{"compound": "(1 1 1)-oriented Ti2Ge3 surface", "space_group": "Cmce", "method": "r2SCAN", "work function Φ [eV]": 4.49}